Computed values

1. reaction SiClBr₂I(g) + e⁻ → SiClBrI⁺(g) + Br(g) + 2e⁻: PBE0-D3(BJ)//ωB97X-D3(BJ) (remark: not checked against measurements) thermochemical reaction threshold ΔE(0 K) 11.28 eV